Simulation summary

1. NaLaNb4O12 [I4/mmm]: r2SCAN+rVV10 E_form -3.0 eV/atom
2. BaZnOSe [P6_3mc]: r2SCAN E_form -2.0 eV/atom